Simulation summary

DFT (r2SCAN) run on SrYPt2Ga2 in P-3m1 finished: spectral width of the indefinite-permittivity range = 0.00 eV, mean interband ε″ (800–2500 nm) = 24
DFT (r2SCAN) run on In3 Tm5 in P6_3/mcm, hexagonal finished: spectral width of the indefinite-permittivity range = 0.00 eV, mean interband ε″ (800–2500 nm) = 31